Simulation summary

With RPBE//rev-vdW-DF2, we obtain for the reaction Cu(P(CH3)3)(acac)* → Cu(P(CH3)3)* + acac* on Al-terminated θ-CuAl2(001) precovered with 8.2 O per nm² (1.83 nm² cell, acac: acetylacetonate) (remark: the layer has a lower arrangement that the search missed; the saddle has no imaginary mode on a rigid slab; the surface itself rearranges; counts from the reactant's rearranged layer; the search may have missed a lower arrangement of the layer; the saddle is mainly another motion than the bond's breaking; it binds differently on the clean surface; the clean surface's cell may differ in width; the clean surface's value is doubtful) a ΔΔE_TS (covered − clean, each vs. gas phase) of 0.54 eV. Calculations on the reaction Ru(C2H5)Cp(CO)2* → Ru(C2H5)(CO)2* + (Cp)* on Ru(10-15) precovered with 8.9 CO per nm² (slab area 1.69 × 10⁻¹⁴ cm² per cell) with optB88-vdW//rev-vdW-DF2 (remark: the same calculation in rev-vdW-DF2 missed its lab check on clean surfaces' barriers; the barrier may be far too high, as the path may not begin at the reactant's lowest pose; DFT didn't follow the whole path; it binds differently on the clean surface; the clean surface's value is doubtful) yield a ΔΔE_TS (covered − clean, each vs. gas phase) of 2.06 eV. Calculations on SiH3Cl* → SiH3* + Cl* on Ni/Si-terminated NiSi(111) with 1.7 preadsorbed CH2CHCH2 per nm² (slab area 1.16 × 10⁻¹⁴ cm² per cell) with optB88-vdW//rev-vdW-DF2 (remark: the same calculation in rev-vdW-DF2 missed its lab check on clean surfaces' barriers; the clean surface was searched harder than the layer; it binds differently on the clean surface) yield a ΔΔE_TS (covered − clean, each vs. gas phase) of -0.37 eV. Calculations on the reaction Ir(cod)(Cp)* → Ir(Cp)* + cod* on Ir(211) precovered with 7.7 NH per nm² (1.82 nm² cell, cod: 1,5-cyclooctadiene) with optB88-vdW//rev-vdW-DF2 (remark: the same calculation in rev-vdW-DF2 missed its lab check on clean surfaces' barriers; the clean surface was searched harder than the layer; DFT didn't follow the whole path; the clean surface's value is doubtful; it binds differently on the clean surface) yield a ΔΔE_TS (covered − clean, each vs. gas phase) of 0.30 eV. With optB88-vdW//rev-vdW-DF2, we obtain for Al(CH3)2Cl* → Al(CH3)2* + Cl* on Al/Ir-terminated IrAl(110) with 2.9 preadsorbed CH2CHCH2 per nm² (slab area 1.02 × 10⁻¹⁴ cm² per cell) (remark: the same calculation in rev-vdW-DF2 missed its lab check on clean surfaces' barriers; the layer rearranges into a higher form than its reference, and a lower one may exist; the clean surface's value is doubtful) a ΔΔE_TS (covered − clean, each vs. gas phase) of 0.81 eV. Calculations on the splitting of surface-bound Si3H8 into adsorbed SiH3SiHSiH3 and one hydrogen adatom on the silicon-terminated (10-12) face of NbSi2 precovered with 9.1 chlorine atoms per square nanometer (slab area 1.53 × 10⁻¹⁴ cm² per cell) with r²SCAN+rVV10//rev-vdW-DF2 (remark: the same calculation in rev-vdW-DF2 missed its lab check on clean surfaces' barriers; the layer has a lower arrangement that the search missed; the barrier may be too high, as the path starts above the reactants' lowest state; the surface itself rearranges; the layer rearranges into a higher form than its reference, and a lower one may exist; the search may have missed a lower arrangement of the layer; may include a further rebuilding of the surface; it binds differently on the clean surface) yield a ΔΔE_TS (covered − clean, each vs. gas phase) of 3.13 eV. With optB88-vdW//rev-vdW-DF2, we obtain for the reaction HF* → F* + H* on Si-terminated MnP-type RhSi(011) (axes b < a < c) precovered with 17.7 F per nm² (1.58 nm² cell) (remark: the same calculation in rev-vdW-DF2 missed its lab check on clean surfaces' barriers; the layer has a lower arrangement that the search missed; the surface itself rearranges; the layer rearranges into a lower form than its reference; may include a further rebuilding of the surface; the clean surface was searched harder than the layer; only an estimate, as no saddle converged; a reactant or product has no intact minimum) a ΔΔE_TS (covered − clean, each vs. gas phase) of 1.09 eV. Calculations on the reaction Rh(C2H4)2(acac)* → Rh(CH3C(O)CHC(CH2)O)(C2H4)2* + H* on Rh(111) precovered with 15.9 Zn per nm² (1.57 nm² cell, acac: acetylacetonate) with optB88-vdW//rev-vdW-DF2 (remark: the same calculation in rev-vdW-DF2 missed its lab check on clean surfaces' barriers; it binds differently on the clean surface) yield a ΔΔE_TS (covered − clean, each vs. gas phase) of 2.43 eV. Calculations on the bond-breaking step MoCl5* → MoCl4* + Cl* on aluminum-precovered molybdenum (321), 5.4 Al nm⁻² (slab area 1.11 × 10⁻¹⁴ cm² per cell) with RPBE//rev-vdW-DF2 (remark: the clean surface was searched harder than the layer; the clean surface's value is doubtful; the top lies below the separated reactants or products) yield a ΔΔE_TS (covered − clean, each vs. gas phase) of 1.83 eV. Calculations on the reaction Al(CH3)3* → Al(CH3)2* + CH3* on Al-terminated γ-TiAl(110) precovered with 8.8 CH3 per nm² (1.37 nm² cell) with rev-vdW-DF2 (remark: this method missed its lab check on clean surfaces' barriers; the layer has a lower arrangement that the search missed; the saddle has no imaginary mode on a rigid slab; the surface itself rearranges; the layer rearranges into a higher form than its reference, and a lower one may exist; the search may have missed a lower arrangement of the layer; may include a further rebuilding of the surface; the layer is metastable; it binds differently on the clean surface) yield a ΔΔE_TS (covered − clean, each vs. gas phase) of 2.40 eV. Calculations on the reaction Al(CH3)* → Al* + CH3* on Al-terminated Al3Ti(110) precovered with 10.7 C per nm² (slab area 1.4 × 10⁻¹⁴ cm² per cell) with RPBE//rev-vdW-DF2 (remark: the layer has a lower arrangement that the search missed; the saddle has no imaginary mode on a rigid slab; the surface itself rearranges; may include a further rebuilding of the surface) yield a ΔΔE_TS (covered − clean, each vs. gas phase) of -1.69 eV. With r²SCAN+rVV10//rev-vdW-DF2, we obtain for the reaction NiCp(NO)* → Ni(NO)* + (Cp)* on Si-terminated NiSi2(111) precovered with 15.6 Ni per nm² (1.15 nm² cell) (remark: the same calculation in rev-vdW-DF2 missed its lab check on clean surfaces' barriers; the surface itself rearranges; the clean surface was searched harder than the layer; it binds differently on the clean surface) a ΔΔE_TS (covered − clean, each vs. gas phase) of -1.02 eV. With rev-vdW-DF2, we obtain for the decomposition of surface-bound Si3H8 to surface-bound SiH3SiH2SiH2 and H on Si-terminated PtSi(011) (b < a < c) bearing an Si precoverage of 15.8 per nm² (slab area 1.58 × 10⁻¹⁴ cm² per cell) (remark: this method missed its lab check on clean surfaces' barriers; the search may have missed a lower arrangement of the layer; the clean surface was searched harder than the layer) a ΔΔE_TS (covered − clean, each vs. gas phase) of 0.35 eV. Calculations on the reaction Si2Cl6* → 2 SiCl3* on Si-terminated tetragonal MoSi2(112) precovered with 16.9 Si per nm² (slab area 1.24 × 10⁻¹⁴ cm² per cell) with RPBE//rev-vdW-DF2 (remark: the layer has a lower arrangement that the search missed; the surface itself rearranges; counts from the reactant's rearranged layer; a lower path, on which other bonds change too, may exist; the clean surface's value is doubtful; DFT didn't follow the whole path) yield a ΔΔE_TS (covered − clean, each vs. gas phase) of 0.28 eV. Calculations on Ni(CH2CHCH2)2* → Ni(CH2CHCH2)(CH2CHCH)* + H* on Al/Ni-terminated NiAl(110) with 2.1 preadsorbed CH2CHCH2 per nm² (slab area 0.94 × 10⁻¹⁴ cm² per cell) with r²SCAN+rVV10//rev-vdW-DF2 (remark: the same calculation in rev-vdW-DF2 missed its lab check on clean surfaces' barriers; it binds differently on the clean surface) yield a ΔΔE_TS (covered − clean, each vs. gas phase) of 0.43 eV. Calculations on the reaction Ru(Me-amd)2(CO)2* → Ru(Me-amd)2(CO)* + CO* on Al-terminated RuAl(100) precovered with 1.9 CH3CH(CH2)CH3 per nm² (1.61 nm² cell, Me-amd: N,N'-dimethylacetamidinate) with r²SCAN+rVV10//rev-vdW-DF2 (remark: the same calculation in rev-vdW-DF2 missed its lab check on clean surfaces' barriers; the saddle has no imaginary mode on a rigid slab; DFT didn't follow the whole path; it binds differently on the clean surface) yield a ΔΔE_TS (covered − clean, each vs. gas phase) of -0.81 eV. With rev-vdW-DF2, we obtain for the reaction SiH3N(CH3)2* → N(CH3)2* + SiH3* on Si-terminated IrSi(011) (axes b < a < c) precovered with 19.1 Ir per nm² (1.57 nm² cell) (remark: this method missed its lab check on clean surfaces' barriers; only an estimate, as no saddle converged; a reactant or product has no intact minimum; the clean surface's value is doubtful; further bonds break past the saddle) a ΔΔE_TS (covered − clean, each vs. gas phase) of -0.26 eV. Calculations on the step SiH3CH3* → SiH2CH3* + H* on EtCp-precovered CoSi(100) (Co/Si termination, 1.9 EtCp nm⁻²) (slab area 1.56 × 10⁻¹⁴ cm² per cell) with RPBE//rev-vdW-DF2 (remark: the clean surface's cell may differ in width) yield a ΔΔE_TS (covered − clean, each vs. gas phase) of 0.22 eV. Calculations on the reaction Si2Cl6* → SiCl2SiCl3* + Cl* on Ni-terminated δ-Ni2Si(100) (axes b < a < c) precovered with 3.8 CO per nm² (1.05 nm² cell) with r²SCAN+rVV10//rev-vdW-DF2 (remark: the same calculation in rev-vdW-DF2 missed its lab check on clean surfaces' barriers; the layer rearranges into a higher form than its reference, and a lower one may exist; DFT didn't follow the whole path; it binds differently on the clean surface; the clean surface's value is doubtful) yield a ΔΔE_TS (covered − clean, each vs. gas phase) of 0.75 eV. With optB88-vdW//rev-vdW-DF2, we obtain for the reaction Co(iPr-dad)2* → Co(CH3CH(CH3)NCHCNCH(CH3)CH3)(iPr-dad)* + H* on Si-terminated CoSi2(111) precovered with 16.1 Si per nm² (1.49 nm² cell, iPr-dad: 1,4-diisopropyl-1,4-diazabutadiene) (remark: the same calculation in rev-vdW-DF2 missed its lab check on clean surfaces' barriers; the barrier may be too high, as the path starts above the reactants' lowest state; it binds differently on the clean surface) a ΔΔE_TS (covered − clean, each vs. gas phase) of 0.08 eV. Calculations on Si3H8(ads) → SiH3SiHSiH3(ads) + H(ads) on TiSi2(111) (C54 phase, Si termination, Br precoverage 8.8 nm⁻²) (slab area 1.36 × 10⁻¹⁴ cm² per cell) with RPBE//rev-vdW-DF2 (remark: the layer has a lower arrangement that the search missed; the surface itself rearranges; counts from the reactant's rearranged layer; the top may be too high, as its layer is in a higher form than the reactant's; the search may have missed a lower arrangement of the layer; may include a further rebuilding of the surface; the layer is metastable; it binds differently on the clean surface; the clean surface's value is doubtful) yield a ΔΔE_TS (covered − clean, each vs. gas phase) of 3.35 eV. Calculations on the reaction Al(CH3CH(CH2)CH3)3* → Al(CH3CH(CH2)CH3)2* + CH3CH(CH2)CH3* on Al/Sc-terminated Al3Sc(111) precovered with 2.5 (Cp) per nm² (2.03 nm² cell) with RPBE//rev-vdW-DF2 (remark: the surface itself rearranges; it binds differently on the clean surface) yield a ΔΔE_TS (covered − clean, each vs. gas phase) of 1.65 eV. With r²SCAN+rVV10//rev-vdW-DF2, we obtain for the reaction SiH2Cl2* → SiH2Cl* + Cl* on Si-terminated TaSi2(10-12) precovered with 17.7 Ta per nm² (1.53 nm² cell) (remark: the same calculation in rev-vdW-DF2 missed its lab check on clean surfaces' barriers; the layer has a lower arrangement that the search missed; the surface itself rearranges; the clean surface's value is doubtful; further bonds break past the saddle) a ΔΔE_TS (covered − clean, each vs. gas phase) of -3.20 eV. Calculations on the reaction SiCl2* → SiCl* + Cl* on Si-terminated Mo3Si(110) precovered with 8.9 C per nm² (1.35 nm² cell) with optB88-vdW//rev-vdW-DF2 (remark: the same calculation in rev-vdW-DF2 missed its lab check on clean surfaces' barriers; the saddle has no imaginary mode on a rigid slab; the surface itself rearranges; may include a further rebuilding of the surface) yield a ΔΔE_TS (covered − clean, each vs. gas phase) of 0.32 eV.